First-principles data

Q: What does the study of a defect (r2SCAN, against HSE06's band edges) give for a substitutional titanium impurity at the vanadium site in triclinic Sr7V4Te12O41 in P-1?
A: The E_form (mid-gap Fermi level, growth conditions favoring the defect) is 0.99 eV.

Q: What does the study of a defect (r2SCAN+rVV10, against HSE06's band edges) give for a copper interstitial defect in orthorhombic AsS in Pbcn?
A: The E_form (mid-gap Fermi level, growth conditions favoring the defect) is 0.78 eV and the energy to form the interstitial from its elemental reservoir at a mid-gap Fermi level is 0.28 eV.

Task: estimate the the study of a defect (r2SCAN, against HSE06's band edges) result for a substitutional nitrogen impurity at the oxygen site in orthorhombic Pb3ZrTi2O9 in Pmm2.
Answer: E_form (mid-gap Fermi level, growth conditions favoring the defect) 2.52 eV

Q: What does the study of a defect (r2SCAN, against HSE06's band edges) give for a nickel interstitial defect in tetragonal MgAl2GeN4 in I-42m?
A: The E_form (mid-gap Fermi level, growth conditions favoring the defect) is 4.77 eV and the energy to form the interstitial from its elemental reservoir at a mid-gap Fermi level is 4.27 eV.

Q: What does the study of a defect (r2SCAN+rVV10, against HSE06's band edges) give for a selenium interstitial defect in tetragonal BeGeSb2 in I-42d?
A: The E_form (mid-gap Fermi level, growth conditions favoring the defect) is 3.51 eV and the energy to form the interstitial from its elemental reservoir at a mid-gap Fermi level is 1.62 eV.

Task: estimate the the study of a defect (r2SCAN+rVV10, against HSE06's band edges) result for a substitutional phosphorus impurity at the sulfur site in hexagonal K6ZnS4 in P63mc.
Answer: E_form (mid-gap Fermi level, growth conditions favoring the defect) 1.37 eV

Q: What does the study of a defect (r2SCAN, against HSE06's band edges) give for a substitutional bismuth impurity at the hafnium site in triclinic Hf7SiO16 in P1?
A: The E_form (mid-gap Fermi level, growth conditions favoring the defect) is 0.47 eV.

Q: What does the study of a defect (r2SCAN, against HSE06's band edges) give for a hydrogen interstitial defect in marcasite-type RuTe2 in Pnnm?
A: The E_form (mid-gap Fermi level, growth conditions favoring the defect) is 1.69 eV.

Q: What does the study of a defect (r2SCAN+rVV10, against HSE06's band edges, with one trapped carrier's self-interaction removed) give for Na on Cd's site in Cd4Te3Se in Pmm2?
A: The E_form (mid-gap Fermi level, growth conditions favoring the defect) is 0.46 eV.

Task: estimate the the study of a defect (r2SCAN, against HSE06's band edges, with one trapped carrier's self-interaction removed) result for a substitutional indium impurity at the titanium site in tetragonal Zr2TiO6 in P42/mnm.
Answer: E_form (mid-gap Fermi level, growth conditions favoring the defect) 0.34 eV

Q: What does the study of a defect (r2SCAN+rVV10, against HSE06's band edges, with one trapped carrier's self-interaction removed) give for a substitutional copper impurity at the cadmium site in cubic Cd7ZnTe8 in F-43m?
A: The E_form (mid-gap Fermi level, growth conditions favoring the defect) is 0.20 eV and the mid-gap defect formation energy minimised over sites and allowed chemical potentials is 0.20 eV.

Task: estimate the the study of a defect (r2SCAN, against HSE06's band edges) result for a substitutional ruthenium impurity at the phosphorus site in orthorhombic Cu3PSe2S2 in Pmn21.
Answer: E_form (mid-gap Fermi level, growth conditions favoring the defect) 1.24 eV

Q: What does the study of a defect (r2SCAN+rVV10, against HSE06's band edges) give for Co on Cu's site in CuGaTeSe in I212121?
A: The E_form (mid-gap Fermi level, growth conditions favoring the defect) is 0.40 eV.

Q: What does the study of a defect (r2SCAN, against HSE06's band edges) give for an arsenic interstitial defect in monoclinic Cu6Zn3Sn3Se4S8 in Cm?
A: The E_form (mid-gap Fermi level, growth conditions favoring the defect) is 2.95 eV and the energy to form the interstitial from its elemental reservoir at a mid-gap Fermi level is 2.95 eV.

Q: What does the study of a defect (r2SCAN+rVV10, against HSE06's band edges) give for a cadmium interstitial defect in orthorhombic CuC2N3 in Cmcm?
A: The E_form (mid-gap Fermi level, growth conditions favoring the defect) is 1.77 eV and the energy to form the interstitial from its elemental reservoir at a mid-gap Fermi level is 1.56 eV.

Task: estimate the the study of a defect (r2SCAN, against HSE06's band edges) result for a substitutional platinum impurity at the boron site in orthorhombic MgB7 in Imma.
Answer: E_form (mid-gap Fermi level, growth conditions favoring the defect) 4.03 eV

Q: What does the study of a defect (r2SCAN, against HSE06's band edges) give for Co on In's site in zinc-blende InP in F-43m?
A: The E_form (mid-gap Fermi level, growth conditions favoring the defect) is 1.69 eV.

Task: estimate the the study of a defect (r2SCAN, against HSE06's band edges) result for a sulfur interstitial defect in tetragonal Sr12Al14O33 in I-4.
Answer: E_form (mid-gap Fermi level, growth conditions favoring the defect) 0.65 eV and energy to form the interstitial from its elemental reservoir at a mid-gap Fermi level -0.71 eV

Q: What does the study of a defect (r2SCAN, against HSE06's band edges, with one trapped carrier's self-interaction removed) give for a substitutional antimony impurity at the sulfur site in tetragonal CdZnS2 in P-4m2?
A: The E_form (mid-gap Fermi level, growth conditions favoring the defect) is 1.61 eV.

Task: estimate the the study of a defect (r2SCAN+rVV10, against HSE06's band edges) result for a substitutional arsenic impurity at the selenium site in hexagonal Rb6HgSe4 in P63mc.
Answer: E_form (mid-gap Fermi level, growth conditions favoring the defect) 1.26 eV

Q: What does the study of a defect (r2SCAN, against HSE06's band edges) give for a substitutional lutetium impurity at the tin site in tetragonal Cd2SnSiP4 in I-4?
A: The E_form (mid-gap Fermi level, growth conditions favoring the defect) is 1.63 eV and the mid-gap defect formation energy minimised over sites and allowed chemical potentials is 1.63 eV.

Task: estimate the the study of a defect (r2SCAN, against HSE06's band edges) result for a substitutional iron impurity at the molybdenum site in hexagonal Zn2Mo3O8 in P63mc.
Answer: E_form (mid-gap Fermi level, growth conditions favoring the defect) 1.03 eV

Task: estimate the the study of a defect (r2SCAN, against HSE06's band edges) result for interstitial H in rock-salt ZnO in Fm-3m.
Answer: E_form (mid-gap Fermi level, growth conditions favoring the defect) 0.87 eV

Task: estimate the the study of a defect (r2SCAN, against HSE06's band edges) result for a substitutional boron impurity at the silicon site in tetragonal MgZnSi2As4 in I-4.
Answer: E_form (mid-gap Fermi level, growth conditions favoring the defect) 0.95 eV